| Formula | Symmetry | Case | Method | Remark | Result | experimental value |
|---|---|---|---|---|---|---|
| half-Heusler SnInLi | - | (110) face, 4.7 Å film | DFT-PBEsol | - | surface energy 0.49 J m⁻² | - |
| tetragonal tungstic oxide | #130 | neutral O vacancy (V$_{O}$) (next to 2 W), 32-atom cell | DFT-PBEsol | doubtful | cell spin magnetic moment 0.366 μ_B; maximum site-projected spin moment 0.032 μ_B | - |
| Ga4AlP5 | Imm2 | - | PET-MAD-S 1.6 (machine-learned potential) | without LO-TO splitting | top zone-centre optical mode 435 cm⁻¹ | - |
| alpha-quartz germanium oxide | - | (0001) face, 7.7 Å film | DFT (LDA) | - | computed energy band gap 2.53 eV | bulk GeO2 (hexagonal, quartz type, P3121): band gap = 6.6 eV |
| ordered InP$_{0.4}$As$_{0.6}$ | #160 | (11$\bar{2}$0) face, 4.3 Å film | PBE+D3(BJ) | - | electron affinity (EA) 3.33 eV | - |
| Bi2Pd | I4/mmm | neutral Bi vacancy, 27-atom cell | r2SCAN+D3(BJ) | - | average displacement of first-nearest-neighbor atoms away from the defect site 0.093 angstrom; largest atomic shift in the host crystal 0.202 angstrom | - |
| Hg$_{2}$CdTe$_{3}$ | #44 | (010) face, 20.8 Å film | Stillinger-Weber (force field) | - | surface energy 0.42 J m⁻² | - |
| NbTiO$_{4}$ | - | (100) slab, about 10 Å thick ({110} on the underlying tetragonal axes), with Se for the outermost O | AM05 | - | N(E) within ~0.2 eV of E$_{F}$ 0.521 states/eV per atom; spin polarization P close to the Fermi level 13.74 %; maximum site-projected spin moment 0.502 μ_B | - |